Simulation summary

| Compound | Symmetry | Functional | Result |
|---|---|---|---|
| natrochalcite-type RbCu$_{2}$H$_{3}$Se$_{2}$O$_{10}$ | - | HSE06 | sizes of the largest moments within atomic spheres (Cu) 0.78 μB |
| LaMg$_{2}$Bi$_{3}$ | #26 | r²SCAN+rVV10 | colour CIELAB (L*) 76; colour CIELAB (a*) 0.00; colour CIELAB (b*) 1; colour CIELAB (C*) 1 |